Computed values

r²SCAN+rVV10 with dielectric-dependent hybrid r²SCAN band edges gives the tetragonal AgAlSe2 (110)/tetragonal AgInS2 (110) interface, coincidence cell 3 (remark: this method missed its lab check) an E_v(AgAlSe2) - E_v(AgInS2) of 0.05 eV and an E_c(AgAlSe2) - E_c(AgInS2) of 1.08 eV.
r²SCAN+rVV10 with HSE06 band edges gives Pmn21 Cu2CdSiSe4(010) on Pnma YF3(101) an E_v(Cu2CdSiSe4) - E_v(YF3) of 5.29 eV and an E_c(Cu2CdSiSe4) - E_c(YF3) of -3.45 eV.
r²SCAN+rVV10 with HSE06 band edges predicts that the rhombohedral BaTiO3 (11-20)/hexagonal InGaO3 (11-20) interface has an E_v(BaTiO3) - E_v(InGaO3) of 0.37 eV and an E_c(BaTiO3) - E_c(InGaO3) of 0.74 eV.
r²SCAN+rVV10 with HSE06 band edges gives the orthorhombic GeAsSe (001)/trigonal Li2ZrF6 (20-21) interface an E_v(GeAsSe) - E_v(Li2ZrF6) of 5.75 eV and an E_c(GeAsSe) - E_c(Li2ZrF6) of -0.96 eV.